Simulation summary

r²SCAN+rVV10 run on Si(001)-(2×1) surface terminated with hydrogen except at the reaction site, band of the Si-Ge stretch of GeH3 bonded to Si (mixed with the motion of the slab's own bonds; 2 modes per cell) at the reacting site after the step Ge2H6(g) → GeH3* + GeH3* (at the two atoms of one dimer (bare Si and bare Si)), 2.4 nm² cell (remark: the product may have lower forms; less sure, as it couples to atoms that were held) finished: share of the assigned vibration in the band = 53 %
r²SCAN+rVV10 run on α-cristobalite SiO₂(101) at a coverage of 4.9 NH₂ nm⁻², band of the scissor of NH2 bonded to Hf and Si (mixed with the scissor of NH2 bonded to Si; 2 modes per cell) at the reacting site after the step N-H* + HfCl4 → N-HfCl3* + HCl, 1.6 nm² cell (remark: one of several forms of this termination; the product may have lower forms) finished: share of the assigned vibration in the band = 78 %